Relaxed structures from a DFT study of these cases:
- an O vacancy with added 2 H near the interface of amorphous HfO2 on amorphous InGaZnO4
- an O vacancy near the interface of amorphous HfO2 on amorphous InGaZnO4

They can include metastable forms and reference structures, such as a clean host or a free molecule. Learned potentials proposed many of the starting structures, and made any amorphous part.

A periodic cell (Ga20H2Hf40In20O159Zn20, charge +2), relaxed in r2SCAN:
261
Lattice="11 0 0 0 11 0 0 0 26.3517" pbc="T T T"
O 7.821 1.036 0.048
O 5.993 8.364 0.119
In 1.728 9.282 0.16
O 5.162 0.04 0.43
O 4.314 5.644 0.665
In 9.455 2.265 0.825
Ga 1.218 4.354 0.836
O 9.916 5.81 0.844
O 3.365 8.161 0.763
Zn 5.271 1.99 0.976
H 5.225 5.495 0.974
O 0.205 7.963 1.024
O 7.603 9.768 1.508
O 7.013 5.454 1.72
Zn 6.988 7.647 1.653
In 4.796 9.535 1.785
In 9.688 9.582 1.839
O 0.751 10.271 1.799
In 1.921 0.996 1.869
Ga 0.485 6.403 1.971
Zn 7.279 0.586 2.053
O 1.127 2.964 2.187
O 3.76 1.97 2.256
O 6.661 2.422 2.325
Ga 8.817 5.577 2.374
In 3.595 6.605 2.456
O 8.716 7.566 2.464
O 9.283 0.869 2.601
O 9.221 3.683 2.629
O 5.346 7.752 2.835
O 3.145 10.281 2.88
Zn 6.125 4.142 2.987
O 1.733 7.588 3.144
Zn 3 3.369 3.28
O 5.857 10.789 3.374
O 4.39 4.811 3.478
O 10.475 5.942 3.541
Ga 1.443 9.658 3.586
Zn 4.214 0.734 3.776
Zn 8.129 2.462 3.81
In 0.069 3.908 3.807
O 10.424 9.366 3.913
H 1.704 7.193 4.029
O 1.232 0.637 4.077
O 7.74 6 4.49
In 9.221 7.651 4.541
In 10.186 0.464 4.59
O 1.949 4.235 4.633
In 5.869 7.309 4.801
Ga 6.869 10.422 4.839
O 3.636 6.918 4.865
O 6.709 3.346 4.957
O 7.392 8.719 5.053
O 8.156 0.764 5.2
O 10.226 2.668 5.209
O 3.684 1.778 5.316
O 1.987 9.362 5.395
In 3.651 4.932 5.61
Ga 7.278 4.846 5.857
Zn 5.383 2.197 6.04
In 1.991 0.64 6.098
Ga 3.041 8.072 6.173
O 5.931 0.15 6.267
O 5.662 5.714 6.257
O 9.981 7.524 6.476
O 10.961 10.784 6.482
O 4.82 8.487 6.66
Zn 0.416 8.825 6.809
Ga 10.648 3.09 6.964
Ga 7.737 1.038 7.08
O 8.332 4.921 7.365
O 1.886 7.436 7.42
Ga 4.899 10.172 7.444
O 0.08 4.798 7.454
O 1.017 1.954 7.604
O 6.462 2.313 7.645
O 3.316 4.529 7.593
Ga 9.759 6.123 7.61
O 3.124 10.649 7.635
O 9.196 2.202 7.762
Zn 5.588 6.985 7.761
O 8.45 10.618 8.013
Zn 1.747 5.62 8.144
In 10.388 0.411 8.44
O 7.235 7.29 8.686
O 0.594 9.544 8.813
In 7.795 3.5 8.922
O 5.764 10.452 8.999
Zn 2.022 2.29 9.179
Ga 2.38 9.997 9.247
Ga 4.214 4.546 9.299
O 4.527 6.46 9.261
O 10.266 6.7 9.337
In 7.568 9.226 9.252
Zn 5.497 1.408 9.443
O 3.941 2.683 9.543
O 6.106 4.495 10.015
O 3.66 8.918 9.983
O 2.417 5.403 10.116
Ga 10.899 8.363 10.084
O 7.18 1.969 10.248
O 2.155 0.477 10.254
O 10.101 0.944 10.401
Ga 3.165 7.157 10.547
O 9.019 3.99 10.58
In 6.346 6.62 10.57
O 9.273 9.069 10.594
Ga 9.639 5.71 10.788
O 1.358 2.761 10.958
O 1.406 7.923 11.064
O 6.484 8.797 11.068
Ga 4.911 9.845 11.122
O 5.061 0.67 11.298
In 8.315 0.666 11.355
Zn 0.657 0.616 11.559
In 3.396 1.843 11.58
O 8.194 6.46 11.622
Zn 6.773 3.354 11.698
Ga 1.715 4.416 11.657
O 0.007 5.218 11.907
O 4.552 6.755 11.877
O 3.514 3.925 12.13
In 9.865 3.238 12.445
O 0.278 9.947 12.549
In 8.593 8.462 12.555
O 4.218 9.406 12.787
O 7.928 2.177 12.873
Ga 4.476 5.236 12.886
Ga 1.062 8.326 12.963
O 8.068 10.512 13.015
O 6.204 4.545 13.143
O 10.773 1.556 13.186
O 2.63 1 13.312
O 2.017 6.686 13.439
O 10.394 7.484 13.357
Zn 5.52 8.26 13.495
O 1.181 3.915 13.589
Zn 7.771 5.807 13.726
O 7.222 7.638 13.842
Zn 10.276 10.719 13.946
O 9.388 4.606 13.986
Hf 0.225 5.723 14.129
Zn 3.27 10.317 14.155
Hf 1.426 2.115 14.459
Hf 7.423 0.966 14.614
O 4.264 5.51 14.714
O 1.846 8.847 14.738
O 5.657 2.251 15.047
Hf 2.993 7.123 15.262
O 4.711 8.21 15.322
Hf 5.683 4.229 15.381
O 8.97 10.876 15.381
O 0.666 0.307 15.514
O 8.431 2.353 15.715
O 7.348 5.211 15.692
O 6.095 10.822 15.714
O 2.879 2.609 15.832
O 1.652 5.646 15.829
O 0.09 2.787 15.927
O 10.203 6.009 15.916
O 3.348 10.727 16.057
Hf 9.195 4.259 16.195
Hf 4.526 1.255 16.502
Hf 9.999 1.147 16.571
Hf 1.301 9.723 16.701
Hf 5.848 9.031 16.764
O 7.519 8.022 16.932
O 2.404 7.84 17.135
O 10.808 8.247 17.138
O 5.385 4.263 17.316
Hf 0.606 6.399 17.445
Hf 1.769 3.341 17.467
O 10.889 4.327 17.656
O 10.472 10.592 17.829
O 5.09 7.392 17.9
O 5.858 1.453 18.024
O 8.315 4.603 17.97
Hf 6.761 6.101 18.115
Hf 9.044 8.736 18.138
O 3.472 2.254 18.245
O 9.331 1.976 18.306
O 2.246 10.238 18.346
O 5.097 9.904 18.512
O 2.115 5.125 18.561
O 7.956 10.383 18.557
O 1.027 1.966 18.651
Hf 3.545 8.475 18.981
Hf 5.23 3.202 19.113
O 8.121 7.165 19.201
Hf 9.826 3.778 19.306
O 10.594 6.099 19.336
Hf 9.659 0.419 19.638
Hf 2.545 0.826 19.645
Hf 6.307 0.228 19.72
O 5.84 5.279 19.678
O 1.668 7.744 19.689
O 9.981 8.882 19.99
O 6.839 2.5 20.161
O 4.551 1.242 20.359
Hf 1.386 5.737 20.374
O 0.499 0.155 20.617
O 8.64 4.779 20.557
O 4.271 7.575 20.649
O 2.982 9.895 20.605
O 4.131 3.809 20.726
O 9.684 2.195 20.777
O 0.426 4.012 20.757
O 8.093 0.158 20.916
Hf 9.265 6.693 20.909
Hf 0.806 9.098 21.023
O 2.26 1.965 21.365
O 5.97 9.897 21.428
Hf 4.666 5.675 21.506
Hf 7.543 3.528 21.73
O 0.167 7.01 21.774
Hf 0.38 2.21 21.871
O 7.893 7.809 21.879
O 2.554 5.912 21.998
Hf 4.127 2.277 22.243
Hf 4.168 9.198 22.21
O 6.479 5.188 22.28
Hf 7.879 9.781 22.39
O 2.088 8.651 22.599
O 10.037 9.571 22.581
O 4.002 0.178 22.822
O 6.154 2.399 22.853
O 8.932 5.616 22.905
O 4.145 4.241 23.128
O 5.05 7.365 23.132
O 8.7 2.901 23.277
Hf 1.538 6.936 23.448
O 0.628 0.831 23.48
Hf 7.175 6.725 23.515
O 0.399 3.39 23.563
O 8.476 0.126 24.002
O 7.189 8.768 24.108
O 3.278 2.124 24.248
Hf 9.755 4.408 24.338
Hf 10.384 10.46 24.351
O 6.083 0.292 24.527
Hf 7.287 1.971 24.558
O 0.043 6.072 24.588
O 3.879 9.247 24.573
Hf 4.097 0.248 24.838
O 2.943 6.264 24.789
O 0.58 8.688 24.837
Hf 1.211 2.108 25.044
O 5.783 5.755 24.982
Hf 4.104 4.241 25.053
O 8.327 6.419 25.231
Hf 4.519 7.434 25.295
O 5.606 2.977 25.675
O 8.342 3.556 25.66
Hf 10.034 7.336 25.793
Hf 7.215 10.03 25.765
O 10.73 0.939 25.913
O 9.264 9.31 25.896
O 2.351 0.389 26.102
O 10.915 3.502 26.093
O 2.463 3.571 26.087
Zn 7.172 4.998 26.185

A periodic cell (Ga20H2Hf40In20O159Zn20, charge +2), relaxed in r2SCAN:
261
Lattice="11 0 0 0 11 0 0 0 26.3517" pbc="T T T"
O 2.571 3.542 0.017
O 7.825 1.048 0.074
O 6.008 8.353 0.102
In 1.685 9.277 0.187
O 5.142 0.035 0.435
O 4.315 5.704 0.734
O 3.377 8.225 0.653
H 3.036 3.087 0.763
O 9.982 5.689 0.769
In 9.534 2.253 0.865
Ga 1.018 4.413 0.899
Zn 5.344 1.956 0.973
H 5.231 5.561 1.032
O 0.133 7.939 1.038
O 7.604 9.75 1.498
Zn 6.972 7.607 1.649
O 7.034 5.427 1.706
In 4.778 9.501 1.767
In 9.671 9.53 1.847
O 0.718 10.236 1.813
In 1.806 0.984 1.948
O 0.774 2.857 2.047
Zn 7.314 0.572 2.075
O 3.631 2.068 2.106
Ga 0.613 6.517 2.139
Ga 8.876 5.547 2.281
O 6.572 2.357 2.433
O 8.715 7.512 2.424
O 9.284 0.824 2.612
O 9.165 3.66 2.615
In 3.576 6.569 2.588
O 5.348 7.738 2.83
O 3.126 10.312 2.833
Zn 6.19 4.157 3.021
O 1.826 7.613 3.066
O 5.855 10.744 3.35
Zn 3.155 3.225 3.528
O 10.443 5.908 3.531
Ga 1.491 9.444 3.527
O 4.44 4.762 3.565
Zn 4.236 0.715 3.681
In 0.07 3.872 3.795
Zn 8.16 2.453 3.868
O 10.44 9.301 3.911
O 1.216 0.726 4.077
O 7.7 6.015 4.542
In 9.22 7.6 4.531
In 10.197 0.402 4.573
O 1.949 4.179 4.63
In 5.893 7.3 4.816
Ga 6.862 10.412 4.832
O 3.713 6.914 4.869
O 6.753 3.348 4.99
O 7.407 8.719 5.038
O 8.162 0.74 5.203
O 3.719 1.831 5.18
O 10.166 2.676 5.197
O 2.036 9.425 5.357
In 3.632 4.966 5.654
Ga 7.262 4.855 5.906
In 1.992 0.629 6.048
Zn 5.415 2.197 5.992
Ga 3.02 8.075 6.103
O 5.899 0.159 6.233
O 5.647 5.698 6.318
O 9.957 7.517 6.482
O 10.962 10.754 6.47
O 4.793 8.5 6.663
Zn 0.404 8.807 6.79
Ga 10.634 3.087 6.944
Ga 7.74 1.038 7.075
O 8.33 4.919 7.401
O 1.872 7.434 7.359
Ga 4.886 10.182 7.429
O 0.072 4.791 7.453
O 1.012 1.947 7.567
O 6.45 2.299 7.642
O 3.273 4.521 7.614
Ga 9.756 6.118 7.615
O 3.125 10.713 7.627
O 9.192 2.196 7.762
Zn 5.558 7.017 7.771
O 8.445 10.614 8.007
Zn 1.722 5.641 8.15
In 10.39 0.403 8.421
O 7.215 7.298 8.69
O 0.596 9.538 8.805
In 7.787 3.491 8.927
O 5.758 10.456 8.982
Zn 2.01 2.299 9.15
In 7.558 9.231 9.249
Ga 2.378 10.018 9.224
Ga 4.198 4.552 9.306
O 4.51 6.463 9.272
O 10.271 6.7 9.341
Zn 5.487 1.411 9.428
O 3.93 2.688 9.536
O 6.093 4.496 10.022
O 3.647 8.93 9.969
O 2.396 5.421 10.118
Ga 10.896 8.37 10.084
O 2.139 0.489 10.241
O 7.166 1.968 10.25
O 10.093 0.938 10.384
O 9.006 3.992 10.588
In 6.337 6.622 10.567
Ga 3.155 7.17 10.553
O 9.267 9.07 10.592
Ga 9.629 5.713 10.788
O 1.348 2.772 10.938
O 1.4 7.931 11.07
O 6.473 8.806 11.068
Ga 4.898 9.852 11.114
O 5.044 0.675 11.284
In 8.312 0.669 11.347
Zn 0.645 0.623 11.546
In 3.38 1.851 11.561
Ga 1.702 4.423 11.648
O 8.185 6.465 11.623
Zn 6.76 3.358 11.697
O 10.995 5.223 11.911
O 4.546 6.766 11.884
O 3.505 3.935 12.116
In 9.851 3.246 12.449
O 0.276 9.957 12.547
In 8.585 8.467 12.552
O 4.204 9.412 12.779
O 7.919 2.18 12.871
Ga 4.466 5.239 12.884
Ga 1.055 8.336 12.963
O 8.067 10.52 13.011
O 6.195 4.549 13.147
O 10.769 1.565 13.179
O 2.629 1.013 13.306
O 2.01 6.695 13.44
O 10.388 7.493 13.359
Zn 5.507 8.259 13.479
O 1.178 3.922 13.585
Zn 7.762 5.816 13.725
O 7.212 7.647 13.842
Zn 10.268 10.727 13.939
O 9.379 4.613 13.989
Hf 0.22 5.731 14.126
Zn 3.263 10.328 14.149
Hf 1.424 2.123 14.453
Hf 7.419 0.972 14.61
O 4.255 5.513 14.714
O 1.841 8.855 14.739
O 5.654 2.257 15.049
Hf 2.989 7.13 15.259
O 4.709 8.214 15.317
Hf 5.678 4.237 15.38
O 8.964 10.881 15.377
O 0.663 0.313 15.509
O 8.429 2.36 15.709
O 7.343 5.22 15.696
O 6.091 10.83 15.714
O 2.875 2.611 15.833
O 1.647 5.653 15.827
O 0.088 2.792 15.925
O 10.2 6.014 15.917
O 3.344 10.732 16.053
Hf 9.191 4.265 16.191
Hf 4.524 1.259 16.501
Hf 9.997 1.151 16.563
Hf 1.301 9.73 16.698
Hf 5.846 9.036 16.756
O 7.516 8.021 16.933
O 2.402 7.846 17.134
O 10.807 8.252 17.137
O 5.382 4.275 17.317
Hf 0.605 6.404 17.441
Hf 1.765 3.342 17.465
O 10.887 4.332 17.654
O 10.473 10.597 17.823
O 5.088 7.403 17.899
O 5.86 1.464 18.024
O 8.312 4.608 17.97
Hf 6.763 6.111 18.107
Hf 9.045 8.737 18.137
O 3.475 2.26 18.246
O 9.329 1.978 18.297
O 2.247 10.241 18.347
O 5.096 9.916 18.507
O 2.116 5.128 18.555
O 7.957 10.384 18.553
O 1.03 1.967 18.654
Hf 3.546 8.485 18.977
Hf 5.229 3.214 19.113
O 8.125 7.167 19.202
Hf 9.819 3.78 19.299
O 10.597 6.106 19.337
Hf 9.657 0.419 19.629
Hf 2.553 0.831 19.643
Hf 6.308 0.239 19.713
O 5.84 5.294 19.676
O 1.675 7.747 19.691
O 9.986 8.89 19.986
O 6.839 2.509 20.16
O 4.558 1.252 20.363
Hf 1.389 5.734 20.368
O 0.496 0.16 20.62
O 8.644 4.783 20.561
O 4.276 7.596 20.648
O 2.978 9.908 20.613
O 4.141 3.817 20.733
O 0.43 4.005 20.737
O 9.677 2.196 20.762
O 8.091 0.161 20.91
Hf 9.267 6.694 20.913
Hf 0.813 9.099 21.019
O 2.271 1.968 21.366
O 5.964 9.912 21.432
Hf 4.68 5.7 21.497
Hf 7.543 3.529 21.731
Hf 0.383 2.199 21.841
O 0.176 7.008 21.775
O 7.889 7.811 21.875
O 2.563 5.908 21.99
Hf 4.135 2.289 22.249
Hf 4.173 9.211 22.218
O 6.487 5.192 22.281
Hf 7.87 9.782 22.383
O 2.089 8.65 22.601
O 10.027 9.561 22.58
O 3.989 0.219 22.834
O 6.162 2.408 22.868
O 8.935 5.626 22.909
O 4.171 4.254 23.131
O 5.048 7.346 23.116
O 8.715 2.889 23.262
Hf 1.547 6.929 23.439
O 0.615 0.807 23.476
O 0.431 3.37 23.513
Hf 7.171 6.734 23.516
O 8.467 0.122 24.008
O 7.163 8.781 24.092
O 3.26 2.178 24.298
Hf 9.786 4.381 24.309
Hf 10.368 10.416 24.356
O 3.932 9.26 24.503
O 6.078 0.32 24.551
Hf 7.317 1.964 24.568
O 0.052 6.06 24.56
O 2.957 6.213 24.793
O 0.581 8.661 24.842
Hf 4.089 0.253 24.85
Hf 1.199 2.033 25.01
Hf 4.163 4.311 25.037
O 5.762 5.746 24.996
O 8.295 6.431 25.245
Hf 4.506 7.466 25.314
O 5.632 3.022 25.701
O 8.398 3.536 25.661
Hf 10.036 7.285 25.796
Hf 7.219 10.027 25.767
O 10.708 0.914 25.903
O 9.253 9.279 25.868
O 0.005 3.504 25.961
O 2.32 0.386 26.082
Zn 7.176 4.95 26.174

A periodic cell (Ga20H2Hf40In20O159Zn20, charge +2), relaxed in r2SCAN:
261
Lattice="11 0 0 0 11 0 0 0 26.3517" pbc="T T T"
O 2.619 3.463 0.033
O 7.78 1.04 0.07
O 6.032 8.332 0.09
In 1.708 9.285 0.144
O 5.169 10.988 0.422
O 4.312 5.706 0.506
O 3.393 8.239 0.689
In 9.443 2.233 0.802
H 3.096 2.999 0.764
O 10.003 5.74 0.802
Ga 1.167 4.41 0.932
Zn 5.397 1.902 0.954
O 0.166 7.967 1.022
O 7.608 9.744 1.502
Zn 6.991 7.55 1.615
O 7.093 5.405 1.763
In 4.806 9.498 1.793
In 9.689 9.537 1.831
O 0.779 10.21 1.853
In 1.873 0.941 2.005
Zn 7.34 0.55 2.096
O 3.739 1.967 2.121
Ga 0.607 6.493 2.068
O 1.251 3.05 2.328
Ga 8.899 5.54 2.296
In 3.651 6.516 2.293
O 6.636 2.367 2.414
O 8.742 7.527 2.427
O 9.334 0.785 2.578
O 9.241 3.61 2.579
O 5.374 7.708 2.793
Zn 6.089 4.157 2.919
O 3.15 10.279 2.916
O 1.889 7.486 3.033
O 5.881 10.748 3.365
Zn 3.04 3.188 3.477
O 4.304 4.701 3.508
O 10.486 5.888 3.53
Ga 1.542 9.283 3.477
Zn 4.277 0.729 3.707
In 0.014 3.863 3.811
Zn 8.131 2.491 3.863
O 10.493 9.287 3.905
O 1.196 0.939 4.121
O 7.766 6.03 4.527
In 9.255 7.614 4.522
In 10.219 0.391 4.551
In 5.934 7.341 4.773
Ga 6.892 10.43 4.844
O 3.778 6.931 4.856
O 6.71 3.399 4.965
O 1.909 4.107 4.974
O 7.446 8.741 5.046
O 8.184 0.767 5.193
O 3.706 1.874 5.177
O 10.088 2.752 5.235
O 2.019 9.398 5.326
In 3.844 5.015 5.625
H 1.837 3.501 5.729
Ga 7.332 4.869 5.88
In 1.991 0.589 6.031
Zn 5.406 2.23 5.994
Ga 3.055 8.073 6.082
O 5.907 0.193 6.224
O 5.751 5.761 6.311
O 9.983 7.514 6.477
O 10.969 10.755 6.465
O 4.817 8.535 6.652
Zn 0.43 8.797 6.779
Ga 10.567 3.11 6.99
Ga 7.73 1.046 7.077
O 1.909 7.448 7.349
O 8.38 4.894 7.39
Ga 4.895 10.209 7.424
O 1.036 2.014 7.492
O 3.336 4.533 7.547
O 0.096 4.801 7.465
O 6.455 2.324 7.633
Ga 9.777 6.13 7.624
O 3.122 10.71 7.61
O 9.181 2.178 7.805
Zn 5.584 7.071 7.769
O 8.437 10.6 7.973
Zn 1.77 5.646 8.1
In 10.376 0.375 8.414
O 7.238 7.303 8.699
O 0.596 9.528 8.793
In 7.769 3.506 8.941
O 5.768 10.483 8.972
Zn 1.987 2.298 9.126
O 4.517 6.478 9.242
Ga 2.375 10.018 9.214
Ga 4.206 4.562 9.282
O 10.266 6.711 9.347
In 7.558 9.243 9.256
Zn 5.473 1.425 9.435
O 3.914 2.7 9.513
O 6.085 4.506 10.013
O 3.65 8.943 9.962
O 2.406 5.42 10.076
Ga 10.896 8.373 10.089
O 2.115 0.499 10.21
O 7.153 1.975 10.26
O 10.092 0.925 10.369
Ga 3.157 7.174 10.528
O 9.009 3.997 10.587
In 6.331 6.632 10.569
O 9.267 9.078 10.591
Ga 9.622 5.721 10.789
O 1.337 2.784 10.912
O 1.408 7.935 11.063
O 6.461 8.818 11.059
Ga 4.888 9.86 11.124
O 5.012 0.685 11.275
In 8.319 0.685 11.357
Zn 0.639 0.617 11.544
In 3.354 1.868 11.549
Ga 1.692 4.436 11.62
O 8.178 6.473 11.621
Zn 6.747 3.356 11.711
O 0 5.241 11.9
O 4.533 6.768 11.861
O 3.484 3.951 12.109
In 9.855 3.257 12.457
O 0.264 9.953 12.54
In 8.589 8.475 12.556
O 4.203 9.42 12.789
O 7.917 2.189 12.875
Ga 4.447 5.253 12.882
Ga 1.056 8.337 12.962
O 8.048 10.524 13.007
O 6.176 4.558 13.137
O 10.76 1.56 13.163
O 2.604 1.015 13.287
O 2.008 6.698 13.437
O 10.387 7.497 13.354
Zn 5.512 8.287 13.504
O 1.152 3.916 13.575
Zn 7.747 5.819 13.725
O 7.21 7.653 13.835
Zn 10.273 10.729 13.947
O 9.371 4.626 13.981
Hf 0.217 5.734 14.127
Zn 3.25 10.34 14.15
Hf 1.413 2.125 14.456
Hf 7.407 0.976 14.615
O 4.246 5.525 14.71
O 1.836 8.863 14.732
O 5.64 2.263 15.049
Hf 2.981 7.143 15.262
O 4.702 8.225 15.326
Hf 5.66 4.242 15.386
O 8.956 10.887 15.374
O 0.649 0.318 15.505
O 8.414 2.364 15.714
O 7.329 5.218 15.684
O 6.08 10.837 15.717
O 2.862 2.619 15.829
O 1.638 5.663 15.823
O 0.071 2.794 15.92
O 10.19 6.021 15.911
O 3.329 10.746 16.052
Hf 9.178 4.273 16.191
Hf 4.512 1.269 16.509
Hf 9.981 1.158 16.569
Hf 1.291 9.739 16.705
Hf 5.838 9.046 16.772
O 7.507 8.035 16.925
O 2.392 7.859 17.132
O 10.796 8.261 17.131
O 5.364 4.271 17.319
Hf 0.591 6.413 17.439
Hf 1.753 3.349 17.469
O 10.874 4.337 17.648
O 10.463 10.607 17.824
O 5.08 7.409 17.905
O 5.839 1.469 18.032
O 8.3 4.612 17.964
Hf 6.742 6.109 18.123
Hf 9.03 8.751 18.131
O 9.315 1.982 18.306
O 3.453 2.267 18.251
O 2.231 10.262 18.349
O 5.082 9.923 18.515
O 2.102 5.131 18.553
O 7.94 10.395 18.552
O 1.008 1.991 18.668
Hf 3.534 8.494 18.989
Hf 5.205 3.216 19.131
O 8.111 7.176 19.194
Hf 9.816 3.782 19.3
O 10.581 6.109 19.323
Hf 9.647 0.424 19.64
Hf 6.289 0.249 19.727
Hf 2.532 0.842 19.666
O 5.815 5.291 19.678
O 1.657 7.755 19.68
O 9.97 8.91 19.977
O 6.822 2.509 20.163
O 4.533 1.263 20.373
Hf 1.374 5.747 20.366
O 8.626 4.783 20.545
O 0.486 0.17 20.626
O 2.969 9.911 20.609
O 4.256 7.594 20.654
O 9.667 2.205 20.779
O 4.125 3.818 20.761
O 0.406 4.026 20.768
O 8.078 0.168 20.913
Hf 9.253 6.692 20.899
Hf 0.795 9.109 21.014
O 2.241 1.983 21.391
O 5.953 9.909 21.432
Hf 4.657 5.699 21.533
Hf 7.54 3.531 21.73
O 0.152 7.018 21.755
Hf 0.359 2.23 21.884
O 7.883 7.806 21.864
O 2.543 5.915 21.981
Hf 4.157 9.197 22.23
Hf 4.106 2.308 22.284
O 6.486 5.19 22.263
Hf 7.855 9.774 22.376
O 2.072 8.663 22.59
O 10.017 9.564 22.569
O 3.984 0.199 22.834
O 6.148 2.405 22.862
O 8.934 5.604 22.898
O 5.055 7.353 23.115
O 4.163 4.263 23.178
O 8.695 2.905 23.283
Hf 1.522 6.943 23.433
O 0.597 0.81 23.494
Hf 7.171 6.721 23.517
O 0.387 3.369 23.599
O 8.455 0.127 24.002
O 7.194 8.765 24.093
O 3.221 2.13 24.291
Hf 9.733 4.424 24.35
Hf 10.346 10.416 24.347
O 6.065 0.301 24.534
Hf 7.287 1.961 24.548
O 3.886 9.236 24.543
O 0.041 6.058 24.574
O 2.921 6.248 24.718
Hf 4.077 0.223 24.843
O 0.565 8.665 24.828
O 5.813 5.739 24.919
Hf 1.192 2.016 25.044
Hf 4.189 4.347 25.12
O 8.329 6.365 25.237
Hf 4.506 7.399 25.353
O 5.636 2.997 25.698
O 8.364 3.549 25.686
Hf 10.03 7.297 25.798
Hf 7.196 10.009 25.767
O 10.691 0.882 25.922
O 9.244 9.279 25.876
O 2.321 0.384 26.12
O 0.036 3.442 26.141
Zn 7.062 4.949 26.235
